| compound | symmetry | case | functional | result |
|---|---|---|---|---|
| RuAl | Pm-3m | step along [1-11] on the (110) surface, unreconstructed, one layer high, from the vicinal (6 5 -1) surface with terraces 13.4 Å wide, for the Ru atom with 12 neighbours within 3.09 Å | GGA-PBEsol | atomic shift from the bulk-truncated position perpendicular to the vicinal plane (positive toward the vacuum) 0.13 Å; average change from bulk in the lengths of bonds to neighboring atoms 0.6 %; centroid of the occupied d-projected DOS with respect to EF -2.12 eV |
| cobalt disilicide | - | close-packed A-step edge (square microfacet) on the (111) face, fluorite structure, unreconstructed, terrace ending in a whole Si-Co-Si layer, one layer high, from the vicinal (112) surface with terraces 8.7 Å wide, second lowest-energy edge termination in PBEsol at midway chemical potentials, whose least coordinated atom is Si with 5 neighbours, stoichiometric, for the Si atom with 5 neighbours within 2.76 Å | GGA-PBEsol | atomic shift from the bulk-truncated position perpendicular to the vicinal plane (positive toward the vacuum) -0.06 Å; average change from bulk in the lengths of bonds to neighboring atoms -2.1 % |